DFT results

WC gives AgTeF6 (Fm-3m) (+2.4% biaxial strain in the (111) plane) a calculated energy band gap of 0.00 eV.

r2SCANh predicts that SiSn (P6₃mc) (-2% biaxial strain in the (0001) plane) has a calculated energy band gap of 1.01 eV.